When CuNiAl$_{2}$ intermetallic [No. 123] is calculated with DFT (LDA), the electronic DOS in a window of about ±0.4 eV centered on the Fermi energy is 0.248 states/eV per atom.